## Cu2InBTe3Se (P1, #1)
r2SCAN+SOC results
remark: doubtful: it includes the strain energy of another functional's geometry
formation energy per atom: -0.1 eV atom⁻¹

## TiMoSi4C6 (Pmm2)
MACE-MPA-0 (machine-learned potential) results
formation energy per atom: -0.1 eV atom⁻¹